We ran PBEsol on r2SCAN geometries on gold on the rhodium site in cubic rhodium aluminide (Pm-3m) (rich limits set by the pure elements or spontaneous vacancies, ignoring other compounds) (remark: not checked against measurements) and found that its Au impurity formation energy in the Rh-rich limit, referenced to bulk Au is 2.27 eV and its Au impurity formation energy in the Al-rich limit, referenced to bulk Au is 0.33 eV.
When interstitial H near the interface of HfO2 on GaN(0001) (2.4 Å into the GaN from interface 2, the N face, (000-1), of GaN against HfO2, bonded to 1 N at charge +1, bonded to 3 Ga at charge -1) is calculated with HSE (remark: one site in one model; one charge is only metastable; its depth differs with its charge; this method missed its lab check; includes rebonding), the defect level above the GaN VBM for a change of charge from 0 to +1 with atoms frozen in the initial-state geometry is -0.08 eV, the lattice relaxation energy following the vertical 0 → +1 transition is 5.63 eV and the mass-weighted displacement ΔQ between charge states +1 and 0 is 7.9 amu^½ Å.
We ran harmonic transition-state theory on optB88-vdW//rev-vdW-DF2 on the splitting of surface-bound SiH3Cl into surface-bound SiH3 and Cl on the Co/Si-terminated (100) face of CoSi already carrying 3.4 CH2CHCH2 adsorbates per square nanometer (1.17 nm² cell) (remark: the same calculation in rev-vdW-DF2 missed its lab check on clean surfaces' barriers; the layer rearranges into a higher form than its reference, and a lower one may exist) and found that its common logarithm of the rate constant of the back reaction in s⁻¹ per site, at 300 °C and unit coverages is 4.3 and its log10 of the reactive sticking probability at 300 °C, assuming no blocking by the layer is -3.1.
When Si-precovered Mo(321) (5.4 Si per nm²) with adsorbed Si2H6 (1.11 nm² cell) is calculated with r2SCAN+rVV10//rev-vdW-DF2 (remark: the same calculation in rev-vdW-DF2 missed its lab check on clean surfaces; an adsorbate has partly split; it may split as it lands), the chemisorption or physisorption energy (negative if bound) is -3.30 eV.
We ran r2SCAN+rVV10 on the reaction Si-O + HCl → Si-Cl + H-O of one molecule with one Si-O bond in densified vitreous SiO2 (at one 1.65 Å bond picked for a low transition state, with the attacked Si bonded to 4 O, and the leaving O to 2 Si at an angle of 116° to the bond, before the molecule comes) (remark: the glass is a bond-switching model) and found that its q_Bader(attacked Si) is 3.26 e and its atoms-in-molecules (AIM) net charge of the leaving oxygen is -1.62 e.
We ran rev-vdW-DF2 on the band of the symmetric C-H stretch of CH3 bonded to Si (3 modes per cell) at the reacting site after the step SiMe3(NMe2) → SiMe3* + NMe2* on clean Al(111) (1.1 nm² cell) (remark: such values missed their lab check in r2SCAN+rVV10; the product may have lower forms) and found that its intensity-weighted centroid of the harmonic frequencies is 2915 cm-1.
We ran RPBE on cubic niobium monocarbide (Fm-3m) (in tension along [110], other stresses relaxed) (remark: past the first instability in r2SCAN) and found that its true axial stress σt under 25% tensile strain is 48.5 GPa, its true axial stress σt under 27.5% tensile strain is 50.5 GPa, its true axial stress σt under 30% tensile strain is 52.2 GPa, its true axial stress σt under 32.5% tensile strain is 53.4 GPa, its true axial stress σt under 35% tensile strain is 54.2 GPa and its true axial stress σt under 37.5% tensile strain is 54.6 GPa.
When nitrogen volume diffusion in crystalline fcc copper is calculated with r²SCAN (remark: this method missed its lab check), the energy of substitutional N relative to the lowest-energy N configuration there is 0.80 eV and the excess energy of N on an interstitial site over the most favorable N configuration there is 0.00 eV.